Simulation summary

HfNbMo2N4 (P3m1), neutral Nb-on-Hf antisite, 32-atom cell / r2SCAN meta-GGA / mean radial shift ⟨Δr⟩ of the defect's first neighbours (negative if inward): 0.002 Å / largest host-atom relaxation distance: 0.042 Å
Pd3Au7 (C2/m), Au_Pd (q = 0) (next to 10 Au and 2 Pd), 30-atom host supercell / r2SCAN meta-GGA / mean radial shift ⟨Δr⟩ of the defect's first neighbours (negative if inward): 0.018 Å / largest host-atom relaxation distance: 0.040 Å
In10Sn4Bi (I4/m), v_Sn (q = 0), 30-atom host supercell / DFT (PBEsol) / mean radial shift ⟨Δr⟩ of the defect's first neighbours (negative if inward): -0.356 Å / largest host-atom relaxation distance: 0.436 Å
MgZnO2 (P-421m), v_O (q = 0) (next to 3 Mg and 1 Zn), 32-atom host supercell / HSE06 hybrid DFT / mean radial shift ⟨Δr⟩ of the defect's first neighbours (negative if inward): -0.030 Å / largest host-atom relaxation distance: 0.248 Å
TiTaNi2Si2 (Amm2), v_Si (q = 0) (10-fold site), 24-atom host supercell / r2SCAN meta-GGA / mean radial shift ⟨Δr⟩ of the defect's first neighbours (negative if inward): -0.051 Å / largest host-atom relaxation distance: 0.338 Å
Ni3AuSb8 (R-3), neutral Sb-on-Ni antisite, 48-atom cell / r2SCAN meta-GGA / mean radial shift ⟨Δr⟩ of the defect's first neighbours (negative if inward): 0.323 Å / largest host-atom relaxation distance: 0.339 Å
GaAl2N3 (C2/m), Ga_Al (q = 0) (site 2 of 2), 48-atom host supercell / HSE06 hybrid DFT / mean radial shift ⟨Δr⟩ of the defect's first neighbours (negative if inward): 0.036 Å / largest host-atom relaxation distance: 0.038 Å
Ir3RhAl6 (P3m1), v_Al (q = 0) (site 1 of 6), 30-atom host supercell / r2SCAN meta-GGA (remark: doubtful: the result may have an error that comes from the set-up or the analysis) / mean radial shift ⟨Δr⟩ of the defect's first neighbours (negative if inward): -0.018 Å
RbKSe5 (Cm), neutral Se vacancy (4-fold site), 28-atom cell / r2SCAN meta-GGA / mean radial shift ⟨Δr⟩ of the defect's first neighbours (negative if inward): 0.238 Å / largest host-atom relaxation distance: 1.683 Å
Fr3Cu3As2 (R-3m), neutral As vacancy, 32-atom cell / r2SCAN meta-GGA / mean radial shift ⟨Δr⟩ of the defect's first neighbours (negative if inward): -0.130 Å / largest host-atom relaxation distance: 0.629 Å
CoNi5Si6 (Pmm2), Ni_Co (q = 0), 48-atom host supercell / r2SCAN meta-GGA / mean radial shift ⟨Δr⟩ of the defect's first neighbours (negative if inward): 0.030 Å / largest host-atom relaxation distance: 0.038 Å
Sc4Al3N7 (Cm), v_N (q = 0) (site 3 of 7), 42-atom host supercell / r2SCAN meta-GGA / mean radial shift ⟨Δr⟩ of the defect's first neighbours (negative if inward): 0.073 Å / largest host-atom relaxation distance: 0.108 Å